DFT results

- amorphous InGaZnO4 (cooled at 270 K/ps), O atom (bonded to 2 In and 1 Ga; 3.28 Å from the defect) at an O vacancy holding one H (charge -1; as H on metal; the missing O was bonded to 1 In, 1 Ga and 1 Zn; nearest metals Zn at 1.6 Å, In at 2.0 Å, Ga at 2.5 Å, Zn at 3.1 Å and Zn at 3.5 Å): DFT (r2SCAN) (remark: not checked against measurements; a learned potential made the glass; it may ionize in a larger cell; metals trap two of the electrons, and in HSE06 such forms are almost never as stable as charge +1; includes a lasting rearrangement of the glass; without the cell's charged background, about 0.2 eV higher per unit of positive charge; with the core hole its sign may differ) initial-state oxygen 1s core-electron binding energy minus its mean value in the film without defects 0.10 eV, O 1s binding energy shift without final-state effects, relative to the same atom in the absence of the defect 0.30 eV